Simulation summary

Calculations on an O atom (of a hydroxyl; neighbours In at 2.12 Å (which has 5 O), In at 2.19 Å (6 O); H at 0.988 Å; 0.99 Å from the defect) at interstitial H (charge +1; as a hydroxyl; nearest metals In at 2.5 Å, In at 2.6 Å, In at 2.7 Å, In at 2.8 Å and In at 3.0 Å) in a-In2O3 with r2SCAN ΔSCF (remark: a learned potential made the glass; without the cell's charged background, about 0.2 eV higher per unit of positive charge) yield an O 1s binding energy relative to the average for oxygen in the defect-free film of 1.37 eV. Calculations on an added O atom (bonded to 1 O at 1.45 Å, 1 Ga at 1.87 Å and 1 Zn at 2.00 Å; 1.7 Å into the amorphous InGaZnO4 from the interface) at interstitial O (charge 0; 1.7 Å into the amorphous InGaZnO4 from the interface) in a stack of amorphous InGaZnO4 with an amorphous SiO2 overlayer with HSE06 ΔSCF (remark: atoms' shifts narrowly missed their lab check; one small model of the interface) yield a ΔEB(O 1s) referenced to the average line position inside the a-InGaZnO4 layer without the defect of 2.16 eV.